Calculated properties

formula	case	functional	remark	Bader charge on O in the ground state [e]	Q_Bader of O (final state, incl. core-hole charge) [e]
α-cristobalite SiO2(101) slab with single (Q3) silanols at a coverage of 4.9 nm⁻²	surface O atom (bonded to Si, and to Si of the adsorbate; level with the adsorbate-free surface's top heavy atom) beside the adsorbed product of the step O-SiMe2(NMe2)* + N2H4 → O-SiMe2(NHNH2)* + HNMe2 (earlier: SiMe2(NMe2)2 binds at O-H and loses NMe2 as HNMe2), adsorbate coverage of 0.61 per nm²	r²SCAN on r²SCAN+rVV10 geometries	the product may have lower forms	-1.64	-0.92